Calculated properties

metathesis reaction TaH<sub>3</sub>I<sub>2</sub> + SiH<sub>4</sub> → TaH<sub>4</sub>I + SiH<sub>3</sub>I in the gas phase by ωB97X-D3(BJ) -> first reactant's reacting Ta–I bond length 2.59 Å, Ta–I Mayer bond order in the first reactant (reacting bond) 1.25, Hirshfeld stockholder charge of the first reactant's tantalum atom 0.38 e, Si–H bond length (reacting bond, second reactant) 1.48 Å, MBO of the reacting Si–H bond in reactant 2 0.96, q<sub>Hirshfeld</sub>(Si) in reactant 2 0.29 e